At the RPBE level, alpha-Ti (space group P63/mmc) shows an average DOS within approximately ±0.4 eV of the Fermi level of 1.287 states/eV per atom.
At the DFT-PBEsol level, ZnCdSeS (space group Pmm2, orthorhombic) (SL with (m, n) = (1, 1)) shows a volume per atom of 23.8 Å3/atom.
At the MACE-MPA-0+D3(BJ) (machine-learned potential) level, CsLaZr2O6 (space group Amm2) shows a ΔEf of -3.33 eV per atom.
According to DFT-PBEsol, Mn6AgZnCN (space group P4/mmm) (2 + 2 superlattice) has a volume per atom of 11.0 Å3/atom.